First-principles data

[GGA-PBEsol] (001) intermetallic Cu₂Al surface (I4₁/amd, tetragonal), 16.7 Å film: D(E) averaged from about 0.2 eV below to about 0.2 eV above EF = 0.279 states/eV per atom
[r²SCAN+rVV10] ZrTi₃N₄ (zirconium titanium nitride) (I4/mmm, tetragonal), (100)-oriented surface, 10.8 Å film: D(E) averaged from about 0.2 eV below to about 0.2 eV above EF = 0.408 states/eV per atom
[r2SCAN meta-GGA] YNbSi (yttrium niobium silicide) (P4/nmm, tetragonal): D(E) averaged from about 0.2 eV below to about 0.2 eV above EF = 0.989 states/eV per atom
[GGA-PBEsol] (11-20) Ti₂HfC₂N surface (P3m1, trigonal), 7.8 Å film: D(E) averaged from about 0.2 eV below to about 0.2 eV above EF = 0.322 states/eV per atom
[GGA-PBEsol] (110) intermetallic TaNb₃Ru₄ surface (P4/mmm, tetragonal), 10.7 Å film: D(E) averaged from about 0.2 eV below to about 0.2 eV above EF = 0.978 states/eV per atom
[MS1] Heusler GaNi₂Nb: D(E) averaged from about 0.2 eV below to about 0.2 eV above EF = 0.550 states/eV per atom, average electron speed at the Fermi level = 3.761 10⁵ m/s
[r2SCAN meta-GGA] (11-20) Sc₂LaNO₂ surface (P-3m1, trigonal), 6.4 Å film: D(E) averaged from about 0.2 eV below to about 0.2 eV above EF = 0.352 states/eV per atom
[r2SCAN meta-GGA] NbNiAl2 (I-4m2), (100) surface, 3.8 Å film: D(E) averaged from about 0.2 eV below to about 0.2 eV above EF = 0.484 states/eV per atom